| Crystal | Symmetry | Case | Method | Remark | Result |
|---|---|---|---|---|---|
| monoclinic Ga2Pt4Ca3(001) | C2/m | t_film = 16.9 Å | HSE06 | doubtful | density of states N(E) averaged over approximately E_F ± 0.2 eV 0.365 states/eV per atom |
| WTa4 | - | (100)-oriented slab, approx. thickness: 7 Å, orientation: {210} (parent cubic basis), substitution: V for outermost Ta | r²SCAN | - | density of states N(E) averaged over approximately E_F ± 0.2 eV 1.065 states/eV per atom |
| tetragonal IrSrBN(100) | P4/nmm | t_film = 9.4 Å | r²SCAN | - | density of states N(E) averaged over approximately E_F ± 0.2 eV 0.567 states/eV per atom |
| SnFe3 | - | (10-10)-oriented slab, t ≈ 9 Å, outermost Sn atoms replaced with Ge | HSE06 | - | density of states N(E) averaged over approximately E_F ± 0.2 eV 0.309 states/eV per atom; spin polarization ratio near the Fermi energy -36.75 %; largest atomic spin magnetic moment 3.073 μB |
| monoclinic ZrLaTe3(100) | C2/m | t_film = 12.6 Å | r²SCAN | - | density of states N(E) averaged over approximately E_F ± 0.2 eV 0.648 states/eV per atom |
| Y2Ta2C3 | C2/m | (001) surface, 10.9 Å film | HSE06 | - | density of states N(E) averaged over approximately E_F ± 0.2 eV 0.286 states/eV per atom |
| SnCuAuAg | - | (010)-oriented slab, thickness: approx. 9 Å, indexing: ordered cell | MGGAC | - | density of states N(E) averaged over approximately E_F ± 0.2 eV 0.284 states/eV per atom |
| Nb3Br8 | P-3m1 | sheet, 1 layer | MGGAC | - | density of states N(E) averaged over approximately E_F ± 0.2 eV 0.507 states/eV per atom |